Simulation summary

crystal; symmetry; case; functional; remark; result
beta-Si3N4; P63/m; Sb on Si's site, charge 0, spin 1/2, about Cs symmetry, nucleus: N with 2 Si at 1.70 to 1.71 Å and 1 Sb at 1.99 Å, 1.99 Å from the atom with the most spin; HSE06; this charge is never the stable one; "a_iso(¹⁴N) 30.0 MHz; axial part b of the ¹⁴N hyperfine interaction (A∥ = a_iso + 2b) 3.77 MHz; ¹⁴N nuclear quadrupole coupling constant -2.66 MHz; η 0.52; atomic spin population (Voronoi partitioning) 0.070 electrons; l = 0 projected spin population in the atom's PAW sphere 0.010 electrons"
GaN; -; Ti_Ga center, charge 0, spin 1/2, about Cs symmetry, nucleus: N with 3 Ga at 1.94 Å and 1 Ti at 2.04 Å, 2.04 Å from the atom with the most spin; PBEsol on HSE06 geometries; -; "a_iso(¹⁴N) -0.25 MHz; axial part b of the ¹⁴N hyperfine interaction (A∥ = a_iso + 2b) 0.53 MHz; ¹⁴N nuclear quadrupole coupling constant -1.31 MHz; atomic spin population (Voronoi partitioning) 0.014 electrons"
Si2N2O; Cmc21; vacancy of O next to a vacancy of O, charge +1, spin 1/2, about Cs symmetry, nucleus: N with 3 Si at 1.69 to 1.75 Å, 1.69 Å from the atom with the most spin, mean of 2 alike; DD-PBE0 on HSE06 geometries; this charge is never the stable one; "a_iso(¹⁴N) 12.1 MHz; axial part b of the ¹⁴N hyperfine interaction (A∥ = a_iso + 2b) 2.78 MHz; ¹⁴N nuclear quadrupole coupling constant -1.95 MHz; atomic spin population (Voronoi partitioning) 0.052 electrons"
AlN; -; V_Al center, charge 0, spin 3/2, about C3v symmetry, nucleus: N with 4 Al at 1.88 to 1.91 Å, 5.04 Å from the atom with the most spin, mean of 3 alike; r2SCAN on HSE06 geometries; in a test radical the isotropic part was over 25% off the all-electron value; "a_iso(¹⁴N) 1.01 MHz; axial part b of the ¹⁴N hyperfine interaction (A∥ = a_iso + 2b) 0.58 MHz"